Computed values

According to PBEsol on HSE06 bands, holes in Mg2PN3 (space group Cmc21) has a conductivity effective mass along a at room temperature of 1.4 m0, a conductivity effective mass along b at room temperature of 1.9 m0 and an inertial (conductivity) effective mass parallel to c at room temperature of 0.94 m0. At the PBEsol on HSE06 bands+SOC level, electrons in ferroelectric LiNbO3 (space group R3c) (remark: Along at least one direction, the mobility isn't converged; The power factor isn't converged with the carriers' mesh of wavevectors) shows a conductivity effective mass along a at room temperature of 1.7 m0 and an inertial (conductivity) effective mass parallel to c at room temperature of 1.1 m0. According to PBEsol on HSE06 bands+SOC, free holes in wurtzite BeO (space group P6_3mc, hexagonal) (remark: Along at least one direction, the mobility isn't converged; The power factor isn't converged with the carriers' mesh of wavevectors) has a conductivity effective mass along a at room temperature of 2.7 m0 and an inertial (conductivity) effective mass parallel to c at room temperature of 1.0 m0. According to PBEsol on HSE06 bands, free holes in 3R-S2W (space group R3m, rhombohedral) (remark: The mobility isn't shown to be converged with the carriers' mesh of wavevectors) has a conductivity effective mass along a at room temperature of 0.61 m0 and an inertial (conductivity) effective mass parallel to c at room temperature of 0.71 m0.